DFT results

| compound | theory | remark | density [g/cm^3] | elastic modulus (E) [GPa] | mean number of nearest neighbours around a cation | average nearest-neighbor bond length [Å] | formation energy [eV per atom] |
|---|---|---|---|---|---|---|---|
| a-Pb-Ti-O (cation ratio Pb:Ti = 50:50) | r2SCAN+rVV10 | a learned potential made the glass | 6.462 | 51.1 | 5.18 | 2.194 | -2.49 |
| a-Si24.8Al8.6B4.1O50N12.5 | r2SCAN+rVV10 | a learned potential made the glass | 2.554 | 104 | 3.94 | 1.673 | -2.50 |